compound & case & functional & remark & energy of the heaped or upright form less the flat-lying form [eV] \\
\hline
a 6-atom Fe cluster on bare monoclinic HfO2(-111) & unreacted with the surface & rev-vdW-DF2 & the same calculation in r2SCAN+rVV10 missed its lab check; the flat form isn't level & -0.63 \\
adsorbed Mo5 cluster on the basal plane of monolayer 1T-SnS$_2$ & unreacted with the surface & r²SCAN+rVV10 & this method missed its lab check; a much lower form may have been missed; a larger cell may hold a lower, longer shape; rests on an intact structure that is metastable against reacting with the surface; the flat form isn't level & -0.95 \\
a 4-atom Ir cluster on α-cristobalite SiO2(101) with 2.4 OSiMe3 and 2.4 OH per nm² & unreacted with the surface & rev-vdW-DF2 & the same calculation in r2SCAN+rVV10 missed its lab check; may include a change of the surface itself; an atom lies within the surface; rests on an intact structure that is metastable against reacting with the surface; the flat form isn't level & 0.25 \\
a 3-atom In cluster on Ru(0001), with a full layer of H in fcc hollows & unreacted with the surface & r²SCAN+rVV10 & this method missed its lab check & 0.74 \\
Al_5 on TiN(111) with the next N plane completely substituted by O & unreacted with the surface & PBEsol & the same calculation in r2SCAN+rVV10 missed its lab check; a larger cell may hold a lower, longer shape; an idealized termination; the flat form isn't level & -0.23 \\
Au_5 on monolayer h-BN & unreacted with the surface & r²SCAN+rVV10 & this method missed its lab check & 0.09 \\
5-atom iridium cluster on the (110) surface of molybdenum & unreacted with the surface & RPBE & the same calculation in r2SCAN+rVV10 missed its lab check & 2.65 \\
adsorbed Rh3 cluster on the basal plane of monolayer 1T-PtSe$_2$ & unreacted with the surface & PBEsol & the same calculation in r2SCAN+rVV10 missed its lab check; rests on an intact structure that is metastable against reacting with the surface; the flat form isn't level & 0.35 \\
a 3-atom W cluster on monolayer MoTe2 & unreacted with the surface & rev-vdW-DF2 & the same calculation in r2SCAN+rVV10 missed its lab check; the flat form isn't level & 0.08 \\
a 5-atom Sb cluster on bare α-Al2O3(0001) & unreacted with the surface & r²SCAN+rVV10 & this method missed its lab check; the flat form isn't level & 0.16 \\
Au_4 on clean GaAs(110) & unreacted with the surface & HSE06+D3(BJ)//r²SCAN+rVV10 & the same calculation in r2SCAN+rVV10 missed its lab check; the flat form isn't level & 0.70 \\
Ru_6 on clean W-terminated WC(0001) & unreacted with the surface & PBEsol & the same calculation in r2SCAN+rVV10 missed its lab check & 3.16 \\
5-atom ruthenium cluster on the (111) surface of rhodium & unreacted with the surface & PBEsol & the same calculation in r2SCAN+rVV10 missed its lab check & 0.44 \\
a 5-atom W cluster on bare β-Si3N4(0001) & unreacted with the surface & rev-vdW-DF2 & the same calculation in r2SCAN+rVV10 missed its lab check; an atom lies within the surface; the surface is metastable, as it has a lower form; the flat form isn't level & 0.27 \\
a 4-atom Ir cluster on bare rutile TiO2(110) & unreacted with the surface & PBEsol & the same calculation in r2SCAN+rVV10 missed its lab check; depends on the slab's thickness & 0.02 \\
adsorbed Ti3 cluster on the basal plane of monolayer 1T-HfS$_2$ & unreacted with the surface & rev-vdW-DF2 & the same calculation in r2SCAN+rVV10 missed its lab check & 2.52 \\
Mn_4 on clean distorted-cubic TaN(100) & unreacted with the surface & r²SCAN+rVV10 & this method missed its lab check; rests on an intact structure that is metastable against reacting with the surface; the slab's magnetism may be an artefact; a soft, vacancy-free slab, unlike the real crystal & 0.98 \\
monolayer MoS$_2$ with an adsorbed Ir_4 cluster & unreacted with the surface & HSE06+D3(BJ)//r²SCAN+rVV10 & the same calculation in r2SCAN+rVV10 missed its lab check & -0.91 \\
Mo_5 on clean ZrN(100) & unreacted with the surface & PBEsol & the same calculation in r2SCAN+rVV10 missed its lab check & -0.52 \\
Ag_4 on clean TaC(100) & unreacted with the surface & PBEsol & the same calculation in r2SCAN+rVV10 missed its lab check & 0.42 \\
Cu_6 on clean GaN(10$\bar{1}$0) & unreacted with the surface & rev-vdW-DF2 & the same calculation in r2SCAN+rVV10 missed its lab check & 0.01 \\
3-atom copper cluster on the (111) surface of silver & unreacted with the surface & r²SCAN+rVV10 & this method missed its lab check & 0.84 \\
a 4-atom Ir cluster on bare wurtzite ZnO(10-10) & unreacted with the surface & PBEsol & the same calculation in r2SCAN+rVV10 missed its lab check; rests on an intact structure that is metastable against reacting with the surface; the flat form isn't level & 0.14 \\
Al 6-mer on Si(111) with a complete CH$_3$ termination of one CH$_3$ on every top Si atom & unreacted with the surface & PBEsol & the same calculation in r2SCAN+rVV10 missed its lab check & -1.07 \\